Simulation summary

Compound	Symmetry	System	Theory	Remark	E$_{f}$ [eV]
Al2PAs	Pca21	neutral Al-on-As antisite, 32-atom cell, from the pure elements	r2SCAN+D3(BJ)	doubtful: it includes the strain energy of another functional's geometry	2.79
Y$_{3}$CuAl$_{3}$Ge$_{2}$ (yttrium copper aluminum germanide)	P31m, trigonal	neutral Y-site vacancy, 27-atom supercell, referenced to the pure elements	PET-OMAD-S (machine-learned potential)	-	2.96
NaBa$_{3}$SbO$_{6}$	R$\bar{3}$c, rhombohedral	neutral O-site vacancy, 44-atom supercell, referenced to the pure elements	HSE06	doubtful: it includes the strain energy of another functional's geometry	4.32
K$_{4}$Cu$_{2}$AsSb	Amm2, orthorhombic	neutral As-on-Cu antisite, 32-atom supercell, referenced to the pure elements	PBEsol	-	0.08